First-principles data

[DFT (r2SCAN)] PbBe₈Ge₇P₁₆(101) (space group P4̄) (remark: may be polar): surface energy γ = 1.1 J/m²
[DFT (r2SCAN)] Lu2GeO5 (space group Pnnm), (110) surface: surface energy γ = 0.9 J/m²
[DFT (r2SCAN)] Pa₃P₄(211) (space group I4̄3d): surface energy γ = 1.4 J/m²
[DFT (r2SCAN)] Cu₇Se₄(213) (space group I4₁/amd): surface energy γ = 0.4 J/m²
[DFT (r2SCAN)] V₅Cr₂Al₅O₁₈(011̄3) (space group P3̄) (remark: may be polar): surface energy γ = 1.7 J/m²
[DFT (r2SCAN)] Ga₅Mn₂(100) (space group P4/mbm): surface energy γ = 1.0 J/m²
[DFT (r2SCAN)] La₃GeC(102) (space group Pnma): surface energy γ = 0.8 J/m²
[r2SCAN+rVV10] tellurium chloride pentafluoride (TeClF₅) (space group P1), (111)-oriented surface: surface energy γ = 0.1 J/m²